Calculated properties

Calculations on a Ga atom (neighbours O at 1.80, 1.82, 1.85 and 1.92 Å; nearest metal Ga at 2.93 Å; 2.25 Å from the defect) at an O vacancy with one H 2.1 Å away (charge 0; as H on metal; the missing O was bonded to 3 Ga; the metals nearest to the vacant site are Ga at 1.1 Å, Ga at 1.8 Å, Ga at 3.0 Å, Ga at 3.5 Å and Ga at 3.7 Å) in amorphous Ga2O3 with HSE06 on r²SCAN geometries (remark: not checked against measurements; a learned potential made the glass; this method's Ga and In couplings were 30 to 70% too small in two measured radicals; the isotropic part lacks core polarization; this form is never the stable one in HSE06) yield an isotropic ⁶⁹Ga hyperfine coupling of -24.1 MHz, a principal ⁶⁹Ga hyperfine value (smallest in size) of -21.0 MHz, a principal ⁶⁹Ga hyperfine value (middle in size) of -25.5 MHz and a principal ⁶⁹Ga hyperfine value (largest in size) of -25.9 MHz.
Calculations on a Ga atom (neighbours O at 1.86, 1.92, 1.92, 2.04 and 2.13 Å; nearest metal Ga at 3.01 Å; 4.83 Å from the defect) at an O vacancy with two H 2.3 and 2.4 Å away (charge +1; as H2; the missing O was bonded to 3 Ga; the metals nearest to the vacant site are Ga at 1.7 Å, Ga at 2.6 Å, Ga at 2.8 Å, Ga at 2.9 Å and Ga at 3.4 Å) in amorphous Ga-Zn mixed oxide with a molar Ga-to-Zn ratio of 5:1 with HSE06 on r²SCAN geometries (remark: not checked against measurements; a learned potential made the glass; this method's Ga and In couplings were 30 to 70% too small in two measured radicals; the isotropic part lacks core polarization; this form is never the stable one in HSE06) yield an isotropic ⁶⁹Ga hyperfine coupling of 60.2 MHz, a principal ⁶⁹Ga hyperfine value (smallest in size) of 58.2 MHz, a principal ⁶⁹Ga hyperfine value (middle in size) of 58.4 MHz and a principal ⁶⁹Ga hyperfine value (largest in size) of 64.1 MHz.
With DFT-r2SCAN, we obtain for a Ga atom (neighbours O at 1.79, 1.84 and 1.85 Å; nearest metal Zn at 2.97 Å; 2.17 Å from the defect) at an O vacancy holding one H (charge 0; as H on metal; the missing O was bonded to 2 Ga and 2 Zn; nearest metals Zn at 1.7 Å, Zn at 2.0 Å, Ga at 2.2 Å, Ga at 2.4 Å and Zn at 3.4 Å) in a-InGaZnO4 (remark: not checked against measurements; a learned potential made the glass; this method's Ga and In couplings were 30 to 70% too small in two measured radicals; the isotropic part lacks core polarization; this form is never the stable one in HSE06) an isotropic ⁶⁹Ga hyperfine coupling of 654 MHz, a principal ⁶⁹Ga hyperfine value (smallest in size) of 597 MHz, a principal ⁶⁹Ga hyperfine value (middle in size) of 607 MHz and a principal ⁶⁹Ga hyperfine value (largest in size) of 757 MHz.
With LAK on r²SCAN geometries, we obtain for a Ga atom (neighbours O at 1.88, 1.90, 1.94 and 2.34 Å; nearest metal Zn at 2.84 Å; 1.65 Å from the defect) with the most spin in its sphere at an O vacancy (charge +1; the missing O was bonded to 2 Ga and 1 Zn; nearest metals Ga at 1.7 Å, Zn at 1.7 Å, Ga at 2.9 Å, Ga at 3.1 Å and Ga at 3.3 Å) in In-Ga-Zn oxide (amorphous, 1:4:1 metal atomic ratio) (remark: not checked against measurements; a learned potential made the glass; the isotropic part lacks core polarization; this form is never the stable one in HSE06) an isotropic ⁶⁹Ga hyperfine coupling of 2459 MHz, a principal ⁶⁹Ga hyperfine value (smallest in size) of 2395 MHz, a principal ⁶⁹Ga hyperfine value (middle in size) of 2399 MHz and a principal ⁶⁹Ga hyperfine value (largest in size) of 2582 MHz.
With HSE06 on r²SCAN geometries, we obtain for a Ga atom (neighbours O at 1.87, 1.88, 1.88, 1.93 and 2.11 Å; nearest metal Ga at 3.12 Å; 5.09 Å from the defect) at an O vacancy with one H 3.4 Å away (charge 0; as H on metal; the missing O was bonded to 3 In and 1 Ga; the metals nearest to the vacant site are In at 1.6 Å, Ga at 2.2 Å, In at 2.3 Å, In at 3.3 Å and Ga at 3.6 Å) in amorphous In-Ga oxide (In:Ga = 1:1) (remark: not checked against measurements; a learned potential made the glass; this method's Ga and In couplings were 30 to 70% too small in two measured radicals; the isotropic part lacks core polarization; this form is never the stable one in HSE06) an isotropic ⁶⁹Ga hyperfine coupling of 25.2 MHz, a principal ⁶⁹Ga hyperfine value (smallest in size) of 23.3 MHz, a principal ⁶⁹Ga hyperfine value (middle in size) of 23.6 MHz and a principal ⁶⁹Ga hyperfine value (largest in size) of 28.7 MHz.
Calculations on a Ga atom (neighbours O at 1.83, 1.83, 1.89 and 1.90 Å; nearest metal Ga at 3.15 Å; 4.43 Å from the defect) at an O vacancy holding one H (charge 0; as H on metal; the missing O was bonded to 2 Ga and 1 Zn; nearest metals Ga at 1.8 Å, Ga at 1.8 Å, Zn at 1.9 Å, Zn at 3.3 Å and Zn at 3.4 Å) in amorphous Ga-Zn mixed oxide with a molar Ga-to-Zn ratio of 1:5 with HSE06 on r²SCAN geometries (remark: not checked against measurements; a learned potential made the glass; it may ionize in a larger cell; this method's Ga and In couplings were 30 to 70% too small in two measured radicals; the isotropic part lacks core polarization; this form is never the stable one in HSE06) yield an isotropic ⁶⁹Ga hyperfine coupling of 42.8 MHz, a principal ⁶⁹Ga hyperfine value (smallest in size) of 41.3 MHz, a principal ⁶⁹Ga hyperfine value (middle in size) of 41.7 MHz and a principal ⁶⁹Ga hyperfine value (largest in size) of 45.4 MHz.
With DFT-r2SCAN, we obtain for a Ga atom (neighbours O at 1.81, 1.88 and 2.00 Å; nearest metal Ga at 2.81 Å; 3.19 Å from the defect) with the most spin in its sphere at an O vacancy holding one H (charge 0; as H on metal; the missing O was bonded to 3 Ga; nearest metals Ga at 2.1 Å, Ga at 2.3 Å, Ga at 2.5 Å, Ga at 3.2 Å and In at 3.4 Å) in amorphous In-Ga mixed oxide with a molar In-to-Ga ratio of 1:5 (remark: not checked against measurements; a learned potential made the glass; this method's Ga and In couplings were 30 to 70% too small in two measured radicals; the isotropic part lacks core polarization; this form is never the stable one in HSE06) an isotropic ⁶⁹Ga hyperfine coupling of 2665 MHz, a principal ⁶⁹Ga hyperfine value (smallest in size) of 2595 MHz, a principal ⁶⁹Ga hyperfine value (middle in size) of 2598 MHz and a principal ⁶⁹Ga hyperfine value (largest in size) of 2802 MHz.
Calculations on a Ga atom (neighbours O at 1.81, 1.90 and 1.90 Å; nearest metal Ga at 2.93 Å; 2.23 Å from the defect) with the most spin in its sphere at an O vacancy holding one H (charge 0; as H on metal; the missing O was bonded to 1 Ga and 3 Zn; nearest metals Zn at 1.8 Å, Zn at 2.0 Å, Ga at 2.2 Å, Zn at 2.5 Å and Zn at 3.2 Å) in In-Ga-Zn oxide (amorphous, 1:3:6 metal atomic ratio) with LAK on r²SCAN geometries (remark: not checked against measurements; a learned potential made the glass; the isotropic part lacks core polarization; this form is never the stable one in HSE06) yield an isotropic ⁶⁹Ga hyperfine coupling of 2330 MHz, a principal ⁶⁹Ga hyperfine value (smallest in size) of 2263 MHz, a principal ⁶⁹Ga hyperfine value (middle in size) of 2265 MHz and a principal ⁶⁹Ga hyperfine value (largest in size) of 2462 MHz.
With HSE06 on r²SCAN geometries, we obtain for a Ga atom (neighbours O at 1.83, 1.85 and 1.87 Å; nearest metal In at 3.09 Å; 1.83 Å from the defect) with the most spin in its sphere at an O vacancy (charge +1; the missing O was bonded to 2 In and 1 Ga; nearest metals Ga at 1.8 Å, In at 2.1 Å, In at 2.3 Å, In at 3.2 Å and Ga at 3.3 Å) in amorphous In-Ga mixed oxide with a molar In-to-Ga ratio of 2:1 (remark: not checked against measurements; a learned potential made the glass; the structure isn't a minimum in HSE06; it may ionize in a larger cell; this method's Ga and In couplings were 30 to 70% too small in two measured radicals; the isotropic part lacks core polarization; this form is never the stable one in HSE06) an isotropic ⁶⁹Ga hyperfine coupling of 1537 MHz, a principal ⁶⁹Ga hyperfine value (smallest in size) of 1492 MHz, a principal ⁶⁹Ga hyperfine value (middle in size) of 1495 MHz and a principal ⁶⁹Ga hyperfine value (largest in size) of 1624 MHz.